DFT results

compound  symmetry  functional  remark  ΔH_f [eV per atom]
NiFe3Mn4  P4/mmm  r2SCAN meta-GGA  -  0.08
LiSeAsS  Pm  rev-vdW-DF2  -  -0.68
ordered SrGa0.5Al0.5  R3m  rVV10  -  -0.29
AuCaAs  P6_3mc  r2SCAN meta-GGA  doubtful  -0.99
GaB2NAs2  P3m1  DFT (PBEsol)  -  -0.21
AlInZnTe4  I-4  DFT (PBEsol)  -  -0.36
Al7MgBa2  P-4m2  SevenNet-0 (machine-learned potential)  -  -0.23
MgHgSeTe  R3m  PBEsol+D3(BJ)  -  -0.55
ordered Ga0.5Al0.5BN2  Amm2  OFR2  -  -0.91
SrCa3Ag6Ga2  R3m  DFT (PBEsol)  -  -0.33
Ga5InNPAs4  Pmm2  r2SCAN meta-GGA  -  -0.39
HgSrBaP2  Cmc2_1  DFT-LDA  doubtful: it includes the strain energy of another functional's geometry  -0.92
Sc2SiS  R-3m  RPA@r2SCAN  -  -1.38
Au2PtPdCa4P4  Imm2  r2SCAN meta-GGA  -  -1.11
Al3PAsSb  C222  DFT (PBEsol)  -  -0.33
Al6Os3Ti2Hf  Imm2  rev-vdW-DF2  doubtful: it includes the strain energy of another functional's geometry  -0.49
MoVTe4  P-6m2  DFT (PBEsol)  doubtful: it includes the strain energy of another functional's geometry  -0.24
Al3Ni4W  I4/mmm  HSE06 hybrid DFT  -  -0.40
AlWTa2  Fm-3m  DFT (PBEsol)  -  0.00
Cs2Au2Zn2Te3Se  Cm  PET-MAD-S 1.6 (machine-learned potential)  -  -0.76
SbSeO  I4/mmm  DFT-LDA  -  -0.88
Al2Se5  I4/m  r2SCAN meta-GGA  -  -0.67
CoRh2Ru2  Immm  r2SCAN meta-GGA  -  0.09
YAu2Al2  I4/mmm  DFT-LDA  -  -0.79